Calculated properties

amorphous In2O3, O atom (bonded to 4 In; 3.66 Å from the defect) at an O vacancy holding one H (charge +1; as H on metal; the missing O was bonded to 3 In; nearest metals In at 1.6 Å, In at 2.2 Å, In at 2.4 Å, In at 3.1 Å and In at 3.8 Å) by LAK on r2SCAN geometries (remark: such values missed their lab check; a learned potential made the glass; includes a lasting rearrangement of the glass) → ¹⁷O QCC (C_Q) 2.97 MHz
ZnF2(110) with one added ZnF2 unit, reaction Zn* + F* + CH4(g) → Zn(CH3)* + HF(g) at the added Zn atom (originally bonded to 5 F), 1.65 nm² cell by rev-vdW-DF2//r2SCAN+rVV10 (remark: not checked against measurements) → reaction energy of ligand uptake 0.96 eV
O-deficient, Sm-doped monoclinic HfO$_2$ (P21/c), 6.25% of cation sites holding Sm and 1.56% of O sites empty for charge neutrality, unstressed, disorder represented by a single Hf$_{30}$Sm$_2$O$_{63}$ quasirandom cell by PBEsol (remark: not checked against measurements) → relative energy (polar Pca2_1 phase = 0) -44.4 meV per formula unit
amorphous SiO$_2$ with 4.1 OH/nm², reaction O-H* + Ta(NtBu)(NMe2)3 → O-Ta(NtBu)(NMe2)2* + HNMe2 (Ta(NtBu)(NMe2)3 = (tert-butylimido)tris(dimethylamido)tantalum), at a gas pressure of 10 Pa, in a 1.45 nm² simulation cell by transition-state theory on optB88-vdW//r2SCAN+rVV10 (remark: r2SCAN+rVV10 missed its lab check on sticking probabilities; a lower path may exist; one patch of a glass that a learned potential made; the saddle may be that of another motion; the slab has a lower form) → E$_a$(from adsorbed state, 250 °C) in the Arrhenius rate law 0.20 eV, log10 of the surface reaction rate constant relative to the adsorbed state, k in s⁻¹, T = 250 °C 10.2, log10 of the back-reaction rate constant in s⁻¹ at 250 °C 6.5, log10 of the reactive sticking coefficient at 250 °C 0.0
RP-type layered perovskite Sr$_2$TiO$_4$, biaxially strained (001) film, ε = -1%, space group I4/mmm by r2SCAN+rVV10 (remark: not checked against measurements) → effective coordination number (ECN) of titanium 5.9, maximum Ti displacement from the ideal position 0.00 Å, maximum O displacement from the ideal position 0.04 Å
gaseous CrCp, name: (cyclopentadienyl)chromium by binary-encounter-Bethe (BEB) theory on Hartree-Fock orbitals with an ωB97M-V threshold (remark: not checked against measurements; Hartree-Fock's electronic state may differ from DFT's) → ⟨σ$_{ion}$ v⟩ for Maxwellian electrons at kT_e = 2 eV 1.7e-15 m³/s, ⟨σ$_{ion}$ v⟩ for Maxwellian electrons at kT_e = 3 eV 7.7e-15 m³/s, ⟨σ$_{ion}$ v⟩ for Maxwellian electrons at kT_e = 5 eV 3.2e-14 m³/s, ⟨σ$_{ion}$ v⟩ for Maxwellian electrons at kT_e = 10 eV 1.2e-13 m³/s
non-crystalline In–Ga–Zn oxide with [In]:[Ga]:[Zn] = 2:2:1, In atom (bonded to 6 O at 2.09 to 2.32 Å), sample 5, generated by quenching, no defect introduced by HSE06 on r2SCAN geometries (remark: such values missed their lab check, which had only other elements; a learned potential made the glass; the sign means little, as η is near 1) → ¹¹⁵In nuclear quadrupole coupling constant (C_Q) 145 MHz
gaseous Ta(OH)4, name: tetrahydroxotantalum by binary-encounter-Bethe (BEB) theory on Hartree-Fock orbitals with an ωB97M-V threshold (remark: not checked against measurements; Hartree-Fock's electronic state may differ from DFT's) → maximum total electron-impact ionization cross section 11.4 Å², electron impact energy at maximum σ$_{ion}$ 92 eV
hydroxylated m-HfO$_2$($\bar{1}$11) with terminal and bridging OH coverages of 2.3 and 2.3 nm⁻², O atom (bonded to H and C, and to Hf of the surface; donating an H bond to O) of intact adsorbed iPrOH, adsorption density 0.76 nm⁻² by r2SCAN+rVV10 → d_O-H 1.01 Å, d_O-C 1.45 Å, O–Hf bond length to the surface 2.26 Å, d(H···O) of the donated H-bond 1.63 Å, height relative to the topmost heavy atom of the surface before adsorption 0.4 Å
zirconia in P4$_2$/nmc, No. 137, Ca at the Zr position (CaZr), under the most favourable growth conditions for the dopant, Δμ_Ca = -5.7 eV and Δμ_Zr = -8.96 eV relative to the elemental phases by r2SCAN with HSE06 band edges (remark: not checked against measurements) → defect formation energy at the valence band maximum (q = 0) 3.08 eV, defect formation energy at the valence band maximum (q = -2) 5.67 eV, formation energy with the Fermi level at midgap -0.03 eV
copper in Fm$\bar{3}$m, No. 225, interstitial oxygen atom paired with a substitutional sulfur atom on the copper site, supercell: 108 sites, separation: 3.19 Å, shared host neighbors: none, Cu neighbors of O: 6 by r2SCAN → change in relaxation volume upon pair formation 0.4 Å³, greatest distance moved by a host atom 0.26 Å, q$_{Bader}$(O) -1.15 e, shortest oxygen-copper distance 1.93 Å, q$_{Bader}$(S) -0.74 e, shortest sulfur-copper distance 2.37 Å
surface reaction Ti(NH$_2$)F$_2$(ads) → Ti(HF)(NH)F(ads) on TiN(100) with N/Ti termination by r2SCAN+rVV10//rev-vdW-DF2 (remark: this method puts whole depositions too far uphill) → surface reaction energy ΔE, each adsorbate in its own cell 2.33 eV